Simulation summary

| Crystal | System | Method | Remark | ¹⁹F isotropic hyperfine interaction A_iso [MHz] | Anisotropic ¹⁹F hyperfine constant b (A∥ = a + 2b) [MHz] |
|---|---|---|---|---|---|
| monoclinic hafnium oxide | Lu replacing Hf neighboring F replacing O, charge -1, spin 1/2, on the O site with 3 Hf at a mean 2.08 Å, about C1 symmetry, nucleus: F with 2 Hf at 2.16 to 2.22 Å, 1 Lu at 2.23 Å and 1 O at 2.48 Å, part of the defect, 2.16 Å from the atom with the most spin | PBEsol on HSE06 geometries | in a test radical the isotropic part was over 25% off the all-electron value | 9.73 | 5.84 |